Computed values

At the PET-OMat-S (machine-learned potential) level, V₂Sn₂S₇Se (space group P3m1) (remark: doubtful: it includes the strain energy of another functional's geometry) shows a formation energy per atom of -0.5 eV per atom.